LAK on r2SCAN geometries predicts that an In atom (with a share of the trapped electrons; neighbours O at 2.12, 2.14 and 2.17 Å; nearest metal Zn at 2.62 Å; 2.55 Å from the defect) at interstitial H (charge -1; as a hydroxyl; nearest metals In at 2.6 Å, Zn at 2.6 Å, Ga at 2.7 Å, Ga at 2.8 Å and In at 3.0 Å) in InGaZnO4 in the amorphous phase (remark: such values missed their lab check, which had only other elements; a learned potential made the glass; metals trap two of the electrons, and in HSE06 such forms are almost never as stable as charge +1; includes a lasting rearrangement of the glass) has a ¹¹⁵In quadrupole coupling C_Q (eQV_zz/h) of -377 MHz and an electric field gradient asymmetry parameter of 0.43.